We ran DFT-r2SCAN on Pb_Ni in L12 AlNi3 (doped with 16.7% lead) and found that its DOS within ~0.4 eV of EF is 0.561 states/eV per atom, its net μ_spin per cell is 0.000 μ_B and its max. atomic spin moment ms is 0.000 μ_B.
We ran DFT-r2SCAN on Sc_V in cubic V (space group Im-3m, cubic) (1/32 substitution) and found that its substitutional energy is 1.46 eV.
When V_N[0] (site 2 of 2) in rhombohedral Ga3N2P (space group R3, rhombohedral) (periodic cell with 24 atoms) is calculated with DFT-r2SCAN, the mean radial displacement of the defect's first coordination shell (positive outward) is -0.003 Å and the maximum host-atom displacement Δr_max is 0.248 Å.
We ran DFT-HSE06 on the rhombohedral CrNaSe2 (11-20) surface (space group R3m, rhombohedral) (7.4-Å-thick slab) and found that its ionization energy is 5.09 eV.
We ran HSE12s+SOC on orthorhombic Mo3Nb2Ta (space group Pmma, orthorhombic) and found that its DOS within ~0.4 eV of EF is 0.654 states/eV per atom.
We ran DFT-r2SCAN on V_O[0] (next to 1 Mo) in orthorhombic In2MoSbO8 (space group Cmmm, orthorhombic) (periodic cell with 24 atoms) (remark: not the ground state; doubtful: the result may have an error that comes from the set-up or the analysis) and found that its mean radial displacement of the defect's first coordination shell (positive outward) is 0.099 Å.
We ran r²SCAN+SOC on vanadium substituting for Zr (site 1 of 3) in trigonal Al2MoZr3N2 (space group P3m1, trigonal) (1/12 substitution) and found that its DOS within ~0.4 eV of EF is 0.445 states/eV per atom.
We ran DFT-HSE06 on the CaAl2Si2-type Mg2BaAs2 (11-20) surface (space group P-3m1, trigonal) (13.4-Å-thick slab) and found that its calculated minimum direct energy gap is 1.932 eV.
When orthorhombic NiMgO3 (space group Pnma, orthorhombic) is calculated with DFT-PBEsol, the atomic volume is 8.8 Å^3/atom.
We ran DFT-HSE06 on Sr3Pt (space group P6322) and found that its second-order elastic constant C44 is 12.52 GPa, its Voigt-Reuss-Hill Poisson ratio ν_VRH is 0.257, its longitudinal sound velocity vl (polycrystalline) is 2.852 km s⁻¹, its transverse elastic wave velocity in the polycrystal is 1.631 km s⁻¹ and its Debye characteristic temperature from elastic data is 154.2 K.
When a freestanding sheet of monoclinic PtSSe (space group C2/m, monoclinic) (4-layer stack) is calculated with rVV10, the E_vac − E_CBM is 5.06 eV.
When the cubic Co5Se8 (001) surface (space group F-43m, cubic) (9.7-Å-thick slab) is calculated with DFT (LDA) (remark: doubtful: it includes the strain energy of another functional's geometry), the surface energy γ is 0.55 J/m^2.
We ran r²SCAN+rVV10 on Cr_Mn in rhombohedral SnPd4Mn2Sb (space group R-3m, rhombohedral) (1/8 substitution) and found that its substitutional energy is 0.69 eV.
When V_Sb[0] in hexagonal ZnSc6Sb2 (space group P-62m, hexagonal) (27-atom supercell, elemental reference states) is calculated with DFT-HSE06 (remark: doubtful: it includes the strain energy of another functional's geometry), the E_form is 4.18 eV.
When the (11-20) surface of Cu3Al (space group P3m1) (5.3 Å film) is calculated with DFT-r2SCAN, the DOS within ~0.2 eV of EF is 0.384 states/eV per atom.
We ran DFT-PBEsol on Ni_Fe (next to 8 Fe) in D03 GaFe3 (space group Fm-3m, cubic) (1/24 substitution) and found that its DOS within ~0.4 eV of EF is 1.041 states/eV per atom, its spin polarisation in the vicinity of the Fermi level is -29.71 %, its net μ_spin per cell is 45.35 μ_B and its max. atomic spin moment ms is 2.410 μ_B.